Simulation summary

HSE06 ΔSCF on r2SCAN+rVV10 geometries run on OH-terminated amorphous Al2O3 (7.2 OH nm⁻²), surface Al atom (bonded to 4 O, and to C of the adsorbate; 1.6 Å below the adsorbate-free surface's top heavy atom) beside intact adsorbed MgCp2, adsorbed at an areal density of 0.90/nm² (remark: its lab check passed, but had no case like this; one small patch, and a learned potential made the glass; the surface is metastable, as it has a lower form; partly dissociated, with a bond stretched by over 18%; a bond of the surface opens) finished: binding energy offset of the aluminum 2p3/2 photoemission peak from the substrate's own peak = 0.11 eV